DFT results

With r²SCAN, we obtain for ε-Ti₂N (space group P4₂/mnm, tetragonal) (-0.75% uniaxial strain along [110]) a lowest ω_opt(Γ) (< 0 if imaginary) of 79.53 cm-1.
With r²SCAN, we obtain for ZrKAsO₅ (space group C2/c, monoclinic) a cell length a of 7.174 Å, a unit cell dimension b of 9.436 Å, a cell length c of 7.626 Å, a ρ_calc of 4.059 g cm⁻³, an average nearest-neighbor distance ⟨d_NN⟩ of 1.873 Å and a lattice parameter β (conventional cell) of 115.3 degrees.
Calculations on ZrNbTa2Ge2 (space group P4mm) with GGA-PBEsol yield a lowest ω_opt(Γ) (< 0 if imaginary) of 95.35 cm-1.
With MACE-MPA-0 (machine-learned potential), we obtain for RhSc₂Mg₃ (space group P4/mmm, tetragonal) a lowest ω_opt(Γ) (< 0 if imaginary) of 84.79 cm-1.
Calculations on TaAl (space group P63/mmc) with optB88-vdW yield a cell volume per atom of 17 Å3/atom.
In the lab, BCl (P42/nmc) at ambient pressure shows a = 8.09, c = 5.45 Å (single crystal, single-crystal X-ray diffraction) and a density of 1.724 g/cm³ (single crystal, X-ray density, single-crystal X-ray diffraction). With HSE06+D3, we obtain for BCl (space group P4₂/nmc, tetragonal) (at 1.5 GPa) a cell length a of 7.870 Å, a cell length c of 5.224 Å, a ρ_calc of 1.899 g cm⁻³, an average nearest-neighbor distance ⟨d_NN⟩ of 1.692 Å, a distance from boron to the closest atom in its first coordination shell of 1.674 Å and a maximum first-shell B–neighbour separation r_max of 1.709 Å.
With vdW-DF2, we obtain for Zr₂MgN (space group R3m, rhombohedral) a ΔE_f of -0.8 eV atom⁻¹.
Calculations on AlCuNiZr (space group P-3m1, trigonal) with r2SCAN+rVV10 yield a cell volume per atom of 15 Å3/atom.
With GGA-PBEsol, we obtain for GaSc₂P (space group Cmcm, orthorhombic) (+1% biaxial strain in the (001) plane) a lowest ω_opt(Γ) (< 0 if imaginary) of 78.41 cm-1.
With HSEsol, we obtain for Nb₂ZrCaB₈ (space group Immm, orthorhombic) a cell volume per atom of 10 Å3/atom.
With GGA-PBEsol, we obtain for delafossite CuGaO2 (space group R-3m) (+1% biaxial strain in the (10-10) plane) a lowest ω_opt(Γ) (< 0 if imaginary) of 130.1 cm-1.
Calculations on Zn₃CdSe₃Te (space group P3m1, trigonal) (+1.5% uniaxial strain along [11-20]) with WC yield a cell volume per atom of 25 Å3/atom.
Calculations on LaYSb (space group P4/nmm) with HSE yield a cell volume per atom of 31 Å3/atom.
Calculations on Ge₂Si₃C₂ (space group R3m, rhombohedral) (at 4 GPa) with GFN1-xTB (tight binding) yield a theoretical band gap of 0.0 eV.
With HSE, we obtain for Au2PdZn (space group P4/mmm) (remark: doubtful) a Fermi-surface average of v_F of 10.57 10⁵ m/s.
Calculations on Ru3PtAl4 (space group Pmmm) with optB86b-vdW yield a DOS near E_F (about ±0.2 eV) of 0.542 states/eV per atom.